Calculated properties

O vacancy near the interface of a SiO2 layer on top of Si3N4, z = 5.1 Å into a-SiO2 (z = 0 at interface 1), bonding neighbors: 2 Si; HSE06 (remark: one site in one model); integrated spin density in charge state +1 1 Bohr magnetons; nearest Si–Si spacing across the vacancy for q = +1 4.42 Å; Hirshfeld spin on the main spin-bearing atom, Si, q = +1 0.69 Bohr magnetons
amorphous HfAl2O5, reaction Al-O + HF → Al-F + H-O of one molecule with one Al-O bond, at one 1.82 Å bond picked as typical, with the attacked Al bonded to 5 O, and the leaving O to 3 Al at angles of 98° and 132° to the bond; r²SCAN+rVV10 (remark: this method missed its lab check on reaction energies; a learned potential made the glass; other bonds change too; the search is unsure in glasses with a metal; the molecule splits at another bond first; the attacked bond doesn't fully break); G(products) − G(reactants) at 25 °C with each gas at 1 bar 0.20 eV; G(products) − G(reactants) at 400 °C with each gas at 1 bar 0.81 eV; G(products) − G(reactants) at 900 °C with each gas at 1 bar 1.61 eV
Si-I, N-vacancy complex (N_Si–V_Si), charge 0, spin 1/2, about Cs symmetry, nucleus: Si with 4 Si at 2.36 Å, 5.92 Å from the atom with the most spin, mean of 2 alike; HSE06 (remark: the isotropic part lacks core polarization); smallest-magnitude principal value of the ²⁹Si hyperfine tensor -9.66 MHz; ²⁹Si hyperfine parameter A2 (principal values ordered by magnitude) -10.1 MHz; silicon-29 hyperfine interaction along the principal axis of strongest coupling -15.9 MHz
amorphous InGaZnO4, Ga atom (bonded to 6 O; 2.42 Å from the defect) at interstitial H (charge +1; as a hydroxyl; nearest metals In at 2.3 Å, Ga at 2.4 Å, In at 2.5 Å, Ga at 2.6 Å and Ga at 2.9 Å); LAK on r²SCAN geometries (remark: such values missed their lab check; a learned potential made the glass); ⁷¹Ga quadrupolar coupling constant C_Q 6.4 MHz
SiH2F/δ-Ni2Si(100) (Ni-terminated, axes b < a < c); rev-vdW-DF2; Bader charge on the adsorbate (net) 0.11 e; change in work function due to adsorption of one adsorbate per 1.05 nm² 0.17 eV; highest unscaled harmonic adsorbate frequency ω_max 1530 cm⁻¹
β-Si3N4(0001) termination carrying 6.0 NH2 + 6.0 NH per nm², N atom (in ClH7HfN3Si; bonded to 2 H, Si and Hf) of the adsorbed product of the step Hf-N-H* + SiH2Cl2 → Hf-N-SiH2Cl* + HCl (earlier: HfCl4 binds at N-H and loses Cl as HCl, then NH3 replaces the grafted group's Cl with NH2, releasing HCl (three times)), adsorbed at an areal density of 0.67/nm²; r²SCAN on r²SCAN+rVV10 geometries (remark: the product may have lower forms); ground-state partial charge on N from Bader analysis -1.49 e; final-state partial charge on N from Bader analysis, including the charge of the core hole -1.35 e; core-hole-induced increase in the adsorbate's Bader electron count (overestimates CT) 0.18
Si (Fd-3m) doped with 1.85 at.% substitutional C (9.2×10²⁰ cm⁻³), periodic neutral impurities, r2SCAN lattice of the undoped host, spin-orbit coupling neglected; HSE06 on r²SCAN geometries (remark: not checked against measurements); doped-to-undoped conduction band velocity ratio at the filling level for one electron per dopant, corrected for supercell band folding 0.96; unfolded conduction-band spectral weight at the Fermi level expected for one electron per dopant 94 %; C-projected weight of the conduction band at the EF expected for one electron per dopant 2.6 %; fraction of the conduction band on the replaced host atom prior to doping, at the filling level for one electron per dopant 1.9 %
amorphous Ta36Si54N10, melt-quenched, atoms at rest; PBEsol + Kubo-Greenwood (remark: the same calculation in r2SCAN missed its lab check on glasses; such Si-rich glasses come out far too low; a learned potential made the glass); zero-temperature resistivity 182 micro-ohm cm
HfN in Fm-3m, Hf-site Pt (Pt_Hf), chemical-potential range limited by precipitation of the pure elements or by vacancies forming spontaneously, without other compounds as competing phases; PBEsol on r²SCAN geometries (remark: not checked against measurements); E_sol(Pt), Hf-rich, μ_Pt = E_bulk(Pt) 4.91 eV; E_sol(Pt), N-rich, μ_Pt = E_bulk(Pt) 3.01 eV
a-InGaZnO (In:Ga:Zn = 4:2:3), Ga atom (bonded to 4 O; 3.58 Å from the defect) at an O vacancy holding two H (charge +2; as one H on metal and a hydroxyl; the missing O was bonded to 3 In; nearest metals In at 2.1 Å, In at 2.5 Å, Zn at 2.8 Å, In at 2.9 Å and Zn at 3.4 Å); r²SCAN (remark: such values missed their lab check; a learned potential made the glass); ⁷¹Ga quadrupolar coupling constant C_Q 15.8 MHz; quadrupole asymmetry parameter η 0.85
the aqueous cleavage of the Si-Si bond of SiH3-SiH3 (a cluster model of silicon) by water (helped by NH3), 3 further explicit waters, etchant at 1 mol/L, associative path; ωB97M-V/SMD//B3LYP-D4 (remark: this method missed its lab check); electronic energy of the pre-reaction complex with respect to the separated reactants -17.9 kJ/mol; ΔE_elec of TS1 (Si–O formation, H transfer) vs. separated reactants 19.4 kJ/mol; ΔE_elec of the first intermediate (adduct) vs. separated reactants 9.5 kJ/mol; ΔE‡_elec (separated reactants → TS2, Si–Si bond rupture) 22.3 kJ/mol; ΔE_elec of INT2 (bond broken, new group on the center) vs. separated reactants 11.0 kJ/mol; electronic energy of the hydrogen-transfer transition state (TS3) referenced to the infinitely separated reactants 16.8 kJ/mol
SiO2(101) surface (α-cristobalite) bearing 4.9 OH/nm² as single silanols, reaction O-SiMe3* + ZrCl4 → O-ZrCl3* + SiMe3Cl (inhibitor's displacement; following O-H* + SiMe3(NMe2) → O-SiMe3* + HNMe2; the grafted Si is bonded to one O of the surface), surface supercell of 1.63 nm²; HSE06-D3(BJ)//r²SCAN+rVV10 (remark: not checked against measurements); adsorption energy before reaction (negative if bound) -1.17 eV; reaction energy after desorption of the gaseous product, relative to the separated reactants -0.34 eV; reaction energy to the adsorbed product state, referenced to the separated reactants, before desorption -0.86 eV; desorption energy of the volatile product 0.51 eV
Ga dangling bond (backed by three N) with added OH near the interface of SiO2 on the polar faces of GaN, 0.7 Å deep in GaN, interface 1, Ga-face (0001) GaN/SiO2; r²SCAN (remark: one site in one model; the site was built around H, so may be tight; a lower structure may be missing; the passivant also bonds to other atoms; not checked against measurements); dissociation energy into the defect plus a free OH radical (positive if bound), charge 0 conserved 4.66 eV; binding energy (positive if bound) relative to a free OH radical (Fermi level at the CBM of GaN) 4.66 eV
Ag_3 cluster on the clean ZrN(100) surface, lowest-energy isomer identified, without surface reaction; r²SCAN+rVV10 (remark: this method missed its lab check); energy gain per atom on clustering of isolated adatoms (positive if clustering is favorable) 0.20 eV; ΔE per atom relative to bulk metal 0.85 eV; per-atom atomization energy of the supported cluster, to free atoms and the bare surface 2.32 eV
α-AlF3(01-12) with a single AlF3 ad-unit, ligand transfer F* + SiCl3(CH3) → Cl* + SiFCl2(CH3), which hands Cl to the added Al atom (originally bonded to 5 F), cell area 1.92 nm²; transition-state theory on ωB97M-V//r²SCAN+rVV10 (remark: r2SCAN+rVV10 missed its lab check on barriers; a lower path may exist; the barrier may be largely the molecule's release from another site); log10 of the rate per vacant site in s⁻¹ for barrier crossing from the gas phase, 1 Torr and 150 °C -10.1; log10 of the rate per vacant site in s⁻¹ for barrier crossing from the gas phase, 1 Torr and 250 °C -8.2; log10 of the rate per vacant site in s⁻¹ for barrier crossing from the gas phase, 1 Torr and 350 °C -6.8; log10 k (k in s⁻¹) at 150 °C, starting from the adsorbed state -6.8; log10 k (k in s⁻¹) at 250 °C, starting from the adsorbed state -3.2; log10 k (k in s⁻¹) at 350 °C, starting from the adsorbed state -0.7
m-HfO2, Hf-site vanadium, overall spin moment 1 μB when the defect charge is +2, 0 μB when it is +1; DD-r²SCAN (remark: the same atoms are lower as another defect; the host also self-traps holes; from an extrapolated curve; such barriers missed their lab check, and real ones can be far lower); classical hole capture barrier at charge +1 from the configuration coordinate diagram 0.04 eV; Marcus barrier for hole capture in charge state +1 0.05 eV
the reaction AlBr3* → AlBr2* + Br* on Mo(111); RPBE//rev-vdW-DF2; activation energy from the adsorbed reactant 0.14 eV; transition-state energy referenced to the vapour-phase reactant -2.92 eV
sixth transition state in the aqueous cleavage of the Si-N bond of Si(NH2)3-NHSi(CH3)3 (a cluster model of SiCN) by H3PO4, 3 further explicit waters, etchant at 1 mol/L, associative path; at this point: Si-O forms; ωB97M-V/SMD//B3LYP-D4; Si-N Wiberg bond order (bond to the leaving group) 0.81; IAO charge on the central Si atom 1.77 e; net atomic charge of the leaving N from IAO population analysis -1.18 e; Si-O Wiberg bond order (forming bond) 0.06
the reaction C2H5* → CH3* + CH2* on Si-terminated IrSi(011) (axes b < a < c); harmonic transition-state theory on rev-vdW-DF2 (remark: this method missed its lab check on barriers); 200 °C forward rate constant, log10(k/s⁻¹) -7.8; 300 °C forward rate constant, log10(k/s⁻¹) -4.2; 400 °C forward rate constant, log10(k/s⁻¹) -1.7; log10 of the reverse reaction rate per site in s⁻¹ at unit coverages and 300 °C -3.7
ZnPdY in Pnma, r²SCAN geometry, b < a < c setting; r²SCAN+SOC + Boltzmann transport with a constant relaxation time (remark: the same calculation in r2SCAN missed its lab check on Hall coefficients for a constant mean free path; so anisotropic that a polycrystal's value can lie far from the mean); low-field ordinary Hall constant at 295 K for a field applied along the a direction (positive if hole-like) 2.41 ×10⁻¹⁰ m³/C; weak-field ordinary Hall coefficient at 295 K with the magnetic field along the b axis 5.08 ×10⁻¹⁰ m³/C; 295 K low-field ordinary Hall coefficient (B along c, electrons negative, holes positive) 1.85 ×10⁻¹⁰ m³/C; low-field ordinary Hall constant at 295 K, averaged over field directions (positive if hole-like) 3.11 ×10⁻¹⁰ m³/C
B in place of one Si atom 5.1 Å below the Si-terminated C49-TiSi2(021) surface, axes a < c < b; BEEF-vdW on rescaled rev-vdW-DF2 geometries (remark: the same calculation in rev-vdW-DF2 missed its lab check on pure metals; the real surface would probably be partly covered by its own adatoms); substitutional impurity formation energy (μ_B set by gaseous BH3 minus 3/2 H2, μ_Si by bulk solid Si) 0.43 eV
Ta in place of one Ru atom 0.2 Å below the Ru/Si-terminated CsCl-type RuSi(110) surface; RPBE on rescaled rev-vdW-DF2 geometries (remark: the same calculation in rev-vdW-DF2 missed its lab check on pure metals); substitution energy of Ta for Ru relative to bulk Ta and bulk Ru 0.95 eV; energy change on moving the impurity to this site from an equivalent site 4.2 Å below the surface -0.98 eV
a-InGaZnO (In:Ga:Zn = 10:1:1), O atom (bonded to 4 In; 3.13 Å from the defect) at an O vacancy (charge 0; the missing O was bonded to 4 In; nearest metals In at 1.9 Å, In at 2.1 Å, In at 2.3 Å, In at 2.3 Å and In at 3.4 Å); LAK on r²SCAN geometries (remark: such values missed their lab check; a learned potential made the glass); C_Q(¹⁷O) -1.71 MHz
Co(CO)* on Co(0001); optB88-vdW//rev-vdW-DF2 (remark: the same calculation in rev-vdW-DF2 missed its lab check); formation energy w.r.t. Co(s) + CH4(g) + H2O(g) + H2(g) 1.99 eV
breaking of the Si-O bond in a cluster model of SiO2, Si(OSiH3)2F-OSiH3, on reaction with NH3 in the aqueous phase, 3 additional explicit water molecules, 1 M etchant, associative mechanism; PBE0-D3(BJ)/SMD//B3LYP-D4 (remark: this method missed its lab check); Int3 adduct free energy vs. free reactants (25 °C) 71.2 kJ/mol; G(INT4, adduct) − G(separated reactants) at 25 °C 70.8 kJ/mol; Gibbs free energy change from the separated reactants to the product complex at 25 °C 36.2 kJ/mol
Ru at the Σ5 (210)[001] symmetric tilt grain boundary in fcc Rh, one solute atom per 0.81 nm²; r²SCAN (remark: only its sign was checked against measurements; the host has moments that may be an artifact); Rice-Wang change in work of separation per solute atom, solute at its most stable site on either fracture surface (negative if embrittling) 0.02 eV; Δ(2γ_int), solute at its most stable site on either fracture surface 0.00 J/m²
a single Ta adatom on Ir(111), unreacted with the surface; PBEsol (remark: the same calculation in r2SCAN+rVV10 missed its lab check); atomic binding energy to the surface, referenced to the atom in vacuum (positive if bound) 8.81 eV
gaseous Al(C7H9N)Cl3 (C7H9N has SMILES Cc1cncc(C)c1), from the crystal with space group P-1, 2 formula units per primitive cell, hypothetical packing copied from the Ga analogue; rev-vdW-DF2; molecular dipole moment 10.18 D; mean Al-Cl bond length 2.129 Å; mean Al-N bond length 1.982 Å
Bi2Pd2Sr in P2_1/m, r²SCAN geometry, b < a < c setting; r²SCAN (remark: without dispersion, so weakly bound layers or chains may lie too far apart); ρλ product (constant mean free path, from the direction-averaged conductivity) 19.5 ×10⁻¹⁶ Ω m²
Si-doped, O-deficient polar orthorhombic Pca2_1 Hf0.5Zr0.5O2 with Si on 6.25% of cation sites and uncompensated vacancies on 3.12% of O sites, zero stress, single Hf15Zr15Si2O62 SQS, single domain, axis 1 ∥ long axis, axis 3 ∥ P (fluorite reference); LDA (remark: not checked against measurements); piezoelectric tensor component e31 -0.67 C/m2; piezoelectric tensor component e32 -1.03 C/m2; piezoelectric tensor component e15 0.00 C/m2; piezoelectric tensor component e24 0.92 C/m2
CH2CHCHC* → CHCHCHC* + H* on Ru(0001); rev-vdW-DF2 (remark: this method missed its lab check); activation energy from the adsorbed reactant 0.27 eV
a-InGaZnO (In:Ga:Zn = 2:1:2), O atom (bonded to 1 In, 1 Ga and 2 Zn; 1.99 Å from the defect) at an O vacancy (charge +2; the missing O was bonded to 2 In, 1 Ga and 1 Zn; nearest metals Zn at 2.0 Å, Ga at 2.4 Å, In at 2.4 Å, In at 2.4 Å and Zn at 3.2 Å); LAK on r²SCAN geometries (remark: such values missed their lab check; a learned potential made the glass; includes a lasting rearrangement of the glass); C_Q(¹⁷O) -2.06 MHz